Computed values

PBEsol ΔSCF on r2SCAN+rVV10 geometries run on bare (111)-oriented iridium surface, surface Ir atom (bonded to 9 Ir, and to Si of the adsorbate; 0.1 Å above the adsorbate-free surface's top heavy atom) beside reacted SiH2(NHtBu)2 (split into C8H20N2Si (on Ir) and 2 × H (on Ir)), surface coverage 0.63 nm⁻² (remark: its lab check passed, but had no case like this; other products may be lower) finished: BE(Ir 4f7/2) relative to the Fermi edge with single-line experimental calibration = 60.42 eV, Ir 4f7/2 binding energy shift relative to the substrate peak = -0.39 eV